[PBEsol] ordered HfSi0.5Ge0.5O4 (No. 119): electron band mass = 0.55 m0
[PBEsol] BiInS3 (Pnma): electron band mass = 0.35 m0
[r2SCAN+D3(BJ)] WMoSSe3 (P21/m), sheet, 2 layers (remark: doubtful): electron band mass = 0.83 m0
[LDA] CsRbTe3 (Cmc21): electron band mass = 0.53 m0
[vdW-DF-cx] Rb4Au2O (No. 12): electron band mass = 0.66 m0
[r2SCAN] PbSnSTe (No. 11) (remark: doubtful): electron band mass = 0.18 m0
[r2SCAN+D3(BJ)] Te2Se (R3m), sheet, 2 layers: electron band mass = 0.11 m0
[rVV10] H4NI phase III, two-dimensional structure, 2 layers: electron band mass = 0.38 m0